Computed values

Rh(211) slab with adsorbed atomic C / rev-vdW-DF2 (remark: this method missed its lab check) / ΔE_form (ref. CH4(g) and H2(g)): 0.93 eV
oxygen vacancy near the a-Al2O3/a-InGaZnO4 interface, 0.4 Å into the amorphous Al2O3 from interface 2, at a site bonded to 2 Al + 2 In, Fermi level at the VBM of amorphous InGaZnO4, against O2 molecules / r2SCAN meta-GGA (remark: one site in one model; includes a wider rearrangement of the stack; not converged with the cell's size; an unsure charge correction; a lower structure may be missing; not checked against measurements) / formation energy for a defect charge of +2: 0.51 eV
hydrogen interstitial defect in amorphous In-Ga-Zn oxide of metal composition In:Ga:Zn = 5:1:3, mean over sites, Fermi level at the conduction band minimum, against ½H2 / r2SCAN meta-GGA (remark: a learned potential made the glass; not checked against measurements; some of its traps are shallow in r2SCAN, and may ionise in a larger cell) / energy of formation for charge state -1: 1.03 eV
substitutional Cl at the O site in a-InGaZnO with In:Ga:Zn = 1:3:2, mean over sites, Fermi level at the conduction band minimum, against ½Cl2 and ½O2 / HSE06 hybrid DFT (remark: a learned potential made the glass; not checked against measurements) / energy of formation for charge state +1: 2.56 eV
oxygen vacancy near the a-Al2O3/a-InGaZn4O7 interface, 1.3 Å into the amorphous Al2O3 from interface 2, at a site bonded to 2 Al + 1 In, Fermi level at the VBM of amorphous InGaZn4O7, against O2 molecules / HSE06 hybrid DFT (remark: one site in one model; includes a wider rearrangement of the stack; not checked against measurements) / formation energy for a defect charge of 0: 4.84 eV
substitutional N at the O site in a-InGaZnO with In:Ga:Zn = 2:1:1, at an O site originally bonded to Ga at 1.83 Å, Ga at 1.88 Å, In at 2.12 Å, Fermi level at the conduction band minimum, against ½N2 and ½O2 / DD-PBE0 (remark: a learned potential made the glass; not checked against measurements, and a related check on crystals missed; one site in one model) / energy of formation for charge state +1: 5.65 eV / energy of formation for charge state -1: 3.60 eV
Ir(EtCp) adsorbed on Ir(211) / optB88-vdW//rev-vdW-DF2 (remark: the same calculation in rev-vdW-DF2 missed its lab check) / formation energy with Ir(s), CH4(g) and H2(g) as reference states: 4.61 eV
SiH3SiH2SiH2* on Si-terminated t-MoSi2(112) / r²SCAN+rVV10//rev-vdW-DF2 (remark: the same calculation in rev-vdW-DF2 missed its lab check) / ΔE_form (ref. SiH4(g) and H2(g)): -1.05 eV
interstitial molecular O2 in low-density amorphous InGaZnO4 (ρ = 4.75 g/cm³), at a site beside a void where it rests at charge 0 as a triplet O2 molecule, with O bonded to no metal, and O bonded to Zn at 2.45 Å, Fermi level at the conduction band minimum, against O2 gas / DD-PBE0 (remark: a learned potential made the glass; not checked against measurements, and a related check on crystals missed; without dispersion; one site in one model) / energy of formation for charge state 0: -0.03 eV
CH3N(C)CH2CN(CH)CH3/Co(0001) / RPBE//rev-vdW-DF2 (remark: the same calculation in rev-vdW-DF2 missed its lab check) / E_f [CH4(g)/NH3(g)/H2(g) reference]: 10.06 eV
fluorine interstitial defect in amorphous In-Ga-Zn oxide of metal composition In:Ga:Zn = 2:1:2, at a site where it rests at charge -1 as a fluoride ion, with F bonded to Zn at 1.91 Å, Zn at 2.21 Å, In at 2.40 Å, Fermi level at the conduction band minimum, against ½F2 / DD-PBE0 (remark: a learned potential made the glass; not checked against measurements; one site in one model) / energy of formation for charge state -1: -3.49 eV
interstitial F in non-crystalline In-Ga oxide of metal ratio In:Ga = 1:2, at a site where it rests at charge -1 as a fluoride ion, with F bonded to Ga at 1.92 Å, In at 2.14 Å, Fermi level at the conduction band minimum, against ½F2 / HISS (remark: a learned potential made the glass; not checked against measurements; one site in one model) / energy of formation for charge state -1: -4.06 eV